Computed values

IrPdZn₄ in #12, 193Ir Mössbauer effect; r2SCAN meta-GGA; quadrupole splitting ΔEQ of Ir: -3.55 mm/s; electric field gradient (EFG) Vzz at iridium nuclei: -22.0 ×10²¹ V/m²; iridium electric field gradient (EFG) asymmetry parameter: 0.52
FeRh₅Cu₂ in #139; r2SCAN+SOC; anisotropy constant K: 0.23 MJ/m³; magnetic anisotropy ΔE: 0.15 meV per magnetic atom
Ba2Ag2ZnO2Se2 in Cmce; HSE06+SOC; undoped electrical conductivity over relaxation time along the a axis at 900 K: 2.4e-05 ×10¹⁸ per Ω m s; intrinsic electrical conductivity in the b direction divided by the relaxation time at 900 K: 3.4e-05 ×10¹⁸ per Ω m s; undoped electrical conductivity over relaxation time along the c axis at 900 K: 3.4e-05 ×10¹⁸ per Ω m s
EuMn(CO₃)₂ in #148; r2SCAN+SOC; anisotropy constant K: -0.0083 MJ/m³; magnetic anisotropy ΔE: -0.0031 meV per magnetic atom
manganese aluminum in #51; r2SCAN+SOC; anisotropy constant K: 0.33 MJ/m³; magnetic anisotropy ΔE: 0.058 meV per magnetic atom; vs experiment: MnAl (tetragonal, P4/mmm): magnetic anisotropy constant 1.7 MJ/m³
Rb₂Pt₃S₄ in #69; r2SCAN+rVV10; rms displacement u_rms of S along [100] at T = 298 K: 0.134 angstrom; RMS atomic displacement (S, b axis, 298 K): 0.122 angstrom; rms displacement of S along c at 298 K: 0.124 angstrom
germanium, substitutional Ba atom (Ba_Ge); HSE06 hybrid DFT (remark: further charges may be stable); (0/1-) acceptor level above the valence band: 0.30 eV; (0/1-) acceptor level below the conduction band: 0.47 eV; (1-/2-) double acceptor level above the valence band: 0.43 eV; (1-/2-) double acceptor level below the conduction band: 0.33 eV
Zn₄V₂O₉ in #4, Mn substitutional on Zn (Mn_Zn), site 2a at 0.28 0.7 0.39, in the growth that favours it most; r2SCAN with HSE06 band edges; defect formation energy with EF halfway between the VBM and CBM: 0.31 eV
LiCa₂C₃H in #127, vacancy on the C sublattice (V_C), site 2d at 0 0.5 0; HSE06 hybrid DFT; (2+/1+) double donor level above the valence band: 1.00 eV; (2+/1+) double donor level below the conduction band: 0.99 eV; (1+/0) donor level above the valence band: 1.19 eV; (1+/0) donor level below the conduction band: 0.80 eV; (0/1-) acceptor level above the valence band: 1.62 eV; (0/1-) acceptor level below the conduction band: 0.38 eV
Sr₂FeSbO₆ in #2; r2SCAN+SOC; Fe orbital moment for magnetization along [−0.04 −0.84 1]: 0.015 μB; Fe orbital moment for magnetization along [−0.10 1 0.88]: 0.015 μB
CoNi₃Cu in #160; r2SCAN+SOC; anisotropy constant K: 0.61 MJ/m³; magnetic anisotropy ΔE: 0.051 meV per magnetic atom; μ₀H_K: 1.9 T; magnetic hardness parameter κ: 1.09; BH_max limit: 130 kJ/m³
Cu₂Cd₀.₇₅Co₀.₂₅SnS₄ in #121, random solid solution; r2SCAN meta-GGA; net spin magnetization: 0.00 μB per atom